Compound, System, Method, Remark, Change in average atomic-site electrostatic potential from the bottom layer to the top layer [mV]
parallel-aligned van der Waals bilayer of MoSi2N4 with an AbBcBbA bottom layer and a BcCaCcB top layer, "stacking notation starts at the bottom, capitals mark anions", rev-vdW-DF2 with spin-orbit coupling, not checked against measurements, 132.3
a bilayer of α-In2Se3 (fourfold side up) on α-In2Se3 (fourfold side down) in AbBcA BaCcB stacking, "at -2% biaxial strain, sites lettered from the bottom, anions in capitals", HSE06 on r²SCAN+rVV10 geometries, "not checked against measurements; a layer's own planes slip at some shifts, so it may keep its form only by symmetry", 12.6
"bilayer HfS2 (antiparallel, AbC AcB stacking)", "biaxial strain ε = -2%, site order: bottom to top, uppercase = anion", rev-vdW-DF2 with spin-orbit coupling, not checked against measurements, 55.8
"bilayer SnSe2 (antiparallel, AbC AcB stacking)", "at 1 GPa vertical pressure, sites listed from the bottom up, capitals for anions", rev-vdW-DF2 with spin-orbit coupling, not checked against measurements, 45.7
"bilayer ZrSe2 (antiparallel, AbC AcB stacking)", "at 4 GPa vertical pressure, sites listed from the bottom up, capitals for anions", rev-vdW-DF2 with spin-orbit coupling, not checked against measurements, 81.9
"bilayer SnS2 (antiparallel, AbC AcB stacking)", "biaxial strain ε = +2%, site order: bottom to top, uppercase = anion", rev-vdW-DF2 with spin-orbit coupling, not checked against measurements, 27.6
parallel-stacked bilayer BN (Ab Bc registry), "biaxial strain ε = +1%, site order: bottom to top, uppercase = anion", rev-vdW-DF2 with spin-orbit coupling, not checked against measurements, 136.0
"bilayer PtSe2 (antiparallel, AbC AcB stacking)", "at 8 GPa vertical pressure, sites listed from the bottom up, capitals for anions", rev-vdW-DF2 with spin-orbit coupling, not checked against measurements, 125.0
AbbA BccB-stacked parallel InSe bilayer, "at 0.5 GPa vertical pressure, sites listed from the bottom up, capitals for anions", rev-vdW-DF2 with spin-orbit coupling, not checked against measurements, -11.7
"bilayer HfSe2 (antiparallel, AbC AcB stacking)", "biaxial strain ε = +2%, site order: bottom to top, uppercase = anion", rev-vdW-DF2 with spin-orbit coupling, not checked against measurements, 53.4